DFT results

AlClF<sub>2</sub> on Al-terminated Al<sub>3</sub>Ta(110)
functional: rev-vdW-DF2
minimum bond length from adsorbed-species aluminum to surface tantalum: 2.74 Å
shortest bond from adsorbate Al to surface Al: 2.82 Å
minimum bond length from adsorbed-species fluorine to surface aluminum: 1.92 Å
length of the Al–Cl bond in the adsorbed state: 2.14 Å
length of the Al–F bond in the adsorbed state: 1.83 Å

TMA on the clean Ta(110) surface, coverage 0.81 × 10¹⁴ cm⁻², molecular state
functional: r2SCAN+rVV10
remark: at best metastable, as a reacted form is lower in r2SCAN+rVV10
min. d(Al–Ta), adsorbate Al to surface Ta: 2.80 Å
min. d(C–Ta), adsorbate C to surface Ta: 2.34 Å
min. d(H–Ta), adsorbate H to surface Ta: 2.15 Å
maximum change in Al–C bond length upon adsorption: 0.169 Å
maximum change in C–H bond length upon adsorption: 0.040 Å